Zr2Sn in P63/mmc, interstitial O | r²SCAN | binding energy of one added O atom: 3.34 eV | volume that one added O atom takes up: 11.7 Å³ | change of the cell's net moment with one O atom added: 0.00 μB
Pd5Te in P-62m | r²SCAN | bulk modulus: 162 GPa
cesium vanadium nitride CsVN₂ in Fd-3m, Si-on-vanadium substitution (Si(V)) | derived from HSE06 and from a hydrogen-like model (on r2SCAN's band mass) | distance of the dopant's acceptor level from the nearer band edge: 0.00 eV
copper technetium oxide CuTc₂O₈ in P-1 | r2SCAN+U+rVV10 | shear modulus: 15 GPa | Young's modulus: 38 GPa
Nb3I6F in Cmce | r2SCAN+rVV10 | formation energy: -0.91 eV per atom
molybdenum zinc phosphide Mo₆ZnP in Pm-3, (321) facet | r²SCAN | surface energy: 2.73 J/m²
titanium tantalum copper carbide Ti₁₂Ta₁₂CuC₁₂ in Pm, no spin | r²SCAN | volume: 13.5 Å³ per atom
potassium silver selenide K₃AgSe in Pnma | r2SCAN+rVV10 | volume: 41.9 Å³ per atom